ordered In₀.₅Ga₀.₂₅Al₀.₂₅P (R3m), ε_biax = -0.8% in the (0001) plane / LDA / me*: 0.11 mₑ
NaBaCdBi (P4/nmm) / PBEsol (remark: without LO-TO splitting) / maximum zone-center phonon frequency (no LO-TO splitting): 137 cm^-1
BaAu5Zn (I-4m2) / r2SCAN / formation energy from the elements: -0.42 eV/atom
Ti4Ir2Si3Ge (Amm2) / N12 / calculated band-gap energy: 0.00 eV